Calculated properties

Within MACE-MPA-0 (machine-learned potential), CoAuGeSi (Pmn21) is found to have an enthalpy of formation of -0.04 eV per atom.
Within DFT-PBE, Li2Pt (P6/mmm) (remark: doubtful: it includes the strain energy of another functional's geometry) is found to have an enthalpy of formation of -0.52 eV per atom.